First-principles data

PBEsol predicts that Al2Ga3As2Sb3 (space group I-4m2) has an E_f of -0.19 eV per atom.
PBEsol predicts that MnNiY (space group Pmma) has an E_f of -0.06 eV per atom.
PBEsol predicts that Cs2I3Br (space group C2/m) has an E_f of -1.24 eV per atom.
optB86b-vdW predicts that Cu4NiCo5 (space group P3m1) (remark: doubtful: it includes the strain energy of another functional's geometry) has an E_f of 0.09 eV per atom.